| Formula | Space group | Case | Theory | Seebeck coefficient at 300 K and a carrier concentration of 1e+21 cm⁻³ [μV K⁻¹] |
|---|---|---|---|---|
| NaGaCl4 (sodium tetrachlorogallate) | P212121 | negative charge carriers (e⁻) | r2SCAN+SOC | -12 |